DFT results

HSE predicts that Rh at the Bi position in rhombohedral Bi2Te3 (μi = μi(pure element) for every species) (remark: a hybrid suits this metal reservoir poorly; not checked against measurements) has a defect formation energy at mid-gap of -0.19 eV, a favored charge state for the Fermi level at the gap center of 0.00 e and a formation energy E_f of the defect with charge 0 for a Fermi level at the top of the valence band of -0.19 eV.
rev-vdW-DF2 with HSE06 band edges gives Na at the Ti position in rhombohedral BaO3Ti (μi = μi(pure element) for every species) (remark: not checked against measurements) a defect formation energy at mid-gap of 6.67 eV and a favored charge state for the Fermi level at the gap center of -3 e.
HSE predicts that interstitial Au in FeSi-type RuSi (μi = μi(pure element) for every species) (remark: an unsure finite-size correction; a lower state may be missing; not checked against measurements) has a defect formation energy at mid-gap of 7.04 eV, a favored charge state for the Fermi level at the gap center of 0.00 e, a formation energy E_f of the defect with charge +1 for a Fermi level at the top of the valence band of 6.80 eV, a formation energy E_f of the defect with charge 0 for a Fermi level at the top of the valence band of 7.04 eV and a formation energy E_f of the defect with charge -1 for a Fermi level at the top of the valence band of 7.50 eV.
rev-vdW-DF2 with HSE06 band edges gives interstitial Zn in orthorhombic Sb2Se3 (μi = μi(pure element) for every species) (remark: a lower state may be missing; not checked against measurements) a defect formation energy at mid-gap of -0.31 eV and a favored charge state for the Fermi level at the gap center of 2 e.
rev-vdW-DF2 with HSE06 band edges gives interstitial Ti in cubic La2O3 (μi = μi(pure element) for every species) (remark: a lower state may be missing; an unsure finite-size correction; not checked against measurements) a defect formation energy at mid-gap of -1.31 eV and a favored charge state for the Fermi level at the gap center of 4 e.
rev-vdW-DF2 with HSE06 band edges predicts that interstitial Ar in stibnite S3Sb2 (μi = μi(pure element) for every species) (remark: a lower state may be missing; not converged with the cell's size; not checked against measurements) has a defect formation energy at mid-gap of 1.81 eV and a favored charge state for the Fermi level at the gap center of 0.00 e.
r2SCAN+rVV10 with HSE06 band edges predicts that I on Se's site in Ge4Se3S (P-1) (an ordered alloy, on the 2i site with 3 Ge neighbours at a mean 2.57 Å, with the pure elements as reservoirs) (remark: not checked against measurements) has a defect formation energy at mid-gap of 0.98 eV and a favored charge state for the Fermi level at the gap center of 1 e.
rev-vdW-DF2 with HSE06 band edges predicts that interstitial C in rhombohedral LaAlO3 (R-3c) (with the pure elements as reservoirs) (remark: a lower state may be missing; not checked against measurements) has a defect formation energy at mid-gap of 6.85 eV and a favored charge state for the Fermi level at the gap center of 2 e.
rev-vdW-DF2 with HSE06 band edges gives interstitial Ag in ordered GeSe0.25S0.75 (P-1) (ordered alloy, elemental reference states for all atomic chemical potentials) (remark: a lower state may be missing; not checked against measurements) a defect formation energy at mid-gap of 1.33 eV and a favored charge state for the Fermi level at the gap center of 1 e.
r2SCAN with HSE06 band edges predicts that Be at the Mg position in Al2MgO4 spinel (μi = μi(pure element) for every species) (remark: not checked against measurements) has a defect formation energy at mid-gap of 0.73 eV and a favored charge state for the Fermi level at the gap center of 0.00 e.
r2SCAN with HSE06 band edges gives Li at the Hf position in ordered Hf0.5Zr0.5O2 (P-1) (ordered alloy, elemental reference states for all atomic chemical potentials) (remark: not checked against measurements) a defect formation energy at mid-gap of 7.42 eV and a favored charge state for the Fermi level at the gap center of -3 e.
HSE predicts that interstitial Ag in zinc-blende InSb (μi = μi(pure element) for every species) (remark: an unsure finite-size correction; a lower state may be missing; not checked against measurements) has a defect formation energy at mid-gap of 0.68 eV, a favored charge state for the Fermi level at the gap center of 1 e and a formation energy E_f of the defect with charge +1 for a Fermi level at the top of the valence band of 0.50 eV.
HSE gives Ru on Cd's site in Mg3CdTe4 (P-43m) (an ordered alloy, with the pure elements as reservoirs) (remark: a hybrid suits this metal reservoir poorly; not checked against measurements) a defect formation energy at mid-gap of 2.56 eV, a favored charge state for the Fermi level at the gap center of 0.00 e, a formation energy E_f of the defect with charge +2 for a Fermi level at the top of the valence band of 1.72 eV, a formation energy E_f of the defect with charge +1 for a Fermi level at the top of the valence band of 1.97 eV, a formation energy E_f of the defect with charge 0 for a Fermi level at the top of the valence band of 2.56 eV and a formation energy E_f of the defect with charge -1 for a Fermi level at the top of the valence band of 4.30 eV.
r2SCAN with HSE06 band edges gives K at the Nb position in ferroelectric LiNbO3 (R3c) (μi = μi(pure element) for every species) (remark: not converged with the cell's size; not checked against measurements) a defect formation energy at mid-gap of 10.16 eV and a favored charge state for the Fermi level at the gap center of -4 e.
rev-vdW-DF2 with HSE06 band edges predicts that W on Al's site in Al4Sb3As (P-43m) (an ordered alloy, with the pure elements as reservoirs) (remark: not checked against measurements) has a defect formation energy at mid-gap of 4.12 eV and a favored charge state for the Fermi level at the gap center of 1 e.
rev-vdW-DF2 with HSE06 band edges predicts that interstitial Au in InAl7N8 (Cm) (an ordered alloy, with the pure elements as reservoirs) (remark: a lower state may be missing; not checked against measurements) has a defect formation energy at mid-gap of 6.29 eV and a favored charge state for the Fermi level at the gap center of 1 e.
rev-vdW-DF2 with HSE06 band edges predicts that Rh at the B position in cubic AsB (F-43m) (μi = μi(pure element) for every species) (remark: not checked against measurements) has a defect formation energy at mid-gap of 2.55 eV and a favored charge state for the Fermi level at the gap center of 0.00 e.
HSE gives Er at the Zn position in ordered Mg0.5Zn0.5O (Pmc2_1) (ordered alloy, elemental reference states for all atomic chemical potentials) (remark: the guest's 4f shell is frozen; not checked against measurements) a defect formation energy at mid-gap of -4.45 eV, a favored charge state for the Fermi level at the gap center of 1 e and a formation energy E_f of the defect with charge +1 for a Fermi level at the top of the valence band of -6.38 eV.
r2SCAN with HSE06 band edges predicts that Au at the Hf position in HfO4Si (I4_1/amd) (μi = μi(pure element) for every species) (remark: not checked against measurements) has a defect formation energy at mid-gap of 12.73 eV and a favored charge state for the Fermi level at the gap center of -2 e.
rev-vdW-DF2 with HSE06 band edges predicts that Sb at the Bi position in alpha-Bi2Se3 (μi = μi(pure element) for every species) (remark: not checked against measurements) has a defect formation energy at mid-gap of 0.30 eV and a favored charge state for the Fermi level at the gap center of 0.00 e.
rev-vdW-DF2 with HSE06 band edges predicts that Cl on As's site in Al8SbAs7 (F-43m) (an ordered alloy, on the 24g site with 4 Al neighbours at a mean 2.47 Å, with the pure elements as reservoirs) (remark: not checked against measurements) has a defect formation energy at mid-gap of 0.57 eV and a favored charge state for the Fermi level at the gap center of 0.00 e.
HSE gives I on P's site in In4AsP3 (P-43m) (an ordered alloy, with the pure elements as reservoirs) (remark: not checked against measurements) a defect formation energy at mid-gap of 0.52 eV, a favored charge state for the Fermi level at the gap center of 2 e and a formation energy E_f of the defect with charge +2 for a Fermi level at the top of the valence band of -0.62 eV.
HSE gives Zn at the Al position in ordered Ga0.875Al0.125As (F-43m) (ordered alloy, elemental reference states for all atomic chemical potentials) (remark: not checked against measurements) a defect formation energy at mid-gap of 0.70 eV, a favored charge state for the Fermi level at the gap center of -1 e and a formation energy E_f of the defect with charge -1 for a Fermi level at the top of the valence band of 1.44 eV.
rev-vdW-DF2 with HSE06 band edges predicts that I on Se's site in rock-salt PbSe (Fm-3m) (with the pure elements as reservoirs) (remark: not checked against measurements) has a defect formation energy at mid-gap of 0.33 eV and a favored charge state for the Fermi level at the gap center of 1 e.
rev-vdW-DF2 with HSE06 band edges predicts that Ce at the Ta position in ferroelectric LiO3Ta (R3c) (μi = μi(pure element) for every species) (remark: not checked against measurements) has a defect formation energy at mid-gap of 1.08 eV and a favored charge state for the Fermi level at the gap center of -1 e.
HSE predicts that Re at the Ga position in ordered Ga0.75Al0.25P (P-43m) (ordered alloy, elemental reference states for all atomic chemical potentials) (remark: a hybrid suits this metal reservoir poorly; not checked against measurements) has a defect formation energy at mid-gap of 2.76 eV, a favored charge state for the Fermi level at the gap center of 0.00 e, a formation energy E_f of the defect with charge +2 for a Fermi level at the top of the valence band of 2.13 eV, a formation energy E_f of the defect with charge +1 for a Fermi level at the top of the valence band of 2.17 eV, a formation energy E_f of the defect with charge 0 for a Fermi level at the top of the valence band of 2.76 eV and a formation energy E_f of the defect with charge -1 for a Fermi level at the top of the valence band of 4.63 eV.
r2SCAN with HSE06 band edges gives Ta on Ga's site in luzonite Ga3AlAs4 (P-43m) (an ordered alloy, with the pure elements as reservoirs) (remark: not checked against measurements) a defect formation energy at mid-gap of 2.32 eV and a favored charge state for the Fermi level at the gap center of 0.00 e.
HSE gives P at the S position in galena (PbS) (Fm-3m) (μi = μi(pure element) for every species) (remark: not checked against measurements) a defect formation energy at mid-gap of 1.44 eV, a favored charge state for the Fermi level at the gap center of -1 e and a formation energy E_f of the defect with charge -1 for a Fermi level at the top of the valence band of 1.85 eV.
rev-vdW-DF2 with HSE06 band edges predicts that interstitial Pd in BN (F-43m) (with the pure elements as reservoirs) (remark: a lower state may be missing; not converged with the cell's size; not checked against measurements) has a defect formation energy at mid-gap of 18.26 eV and a favored charge state for the Fermi level at the gap center of 0.00 e.
rev-vdW-DF2 with HSE06 band edges gives Ti at the Al position in ordered In0.5Al0.5P (P-4m2) (μi = μi(pure element) for every species) (remark: not checked against measurements) a defect formation energy at mid-gap of 0.89 eV and a favored charge state for the Fermi level at the gap center of 0.00 e.
r2SCAN with HSE06 band edges gives Li at the Pb position in orthorhombic perovskite O3PbZr (Pbam) (site 4g, CN = 4 (O), d_avg = 2.50 Å, Δμi = 0 vs. the pure elements) (remark: not checked against measurements) a defect formation energy at mid-gap of -1.20 eV and a favored charge state for the Fermi level at the gap center of -1 e.
r2SCAN with HSE06 band edges gives K at the Ga position in zinc-blende GaP (μi = μi(pure element) for every species) (remark: not converged with the cell's size; not checked against measurements) a defect formation energy at mid-gap of 3.88 eV and a favored charge state for the Fermi level at the gap center of -1 e.